DFT results

cubic Laves phase Co2Y (Fd-3m) by DFT-r2SCAN => formation energy -0.1 eV/atom
RuTiGe (P-62m) by DFT-r2SCAN => formation energy -0.7 eV/atom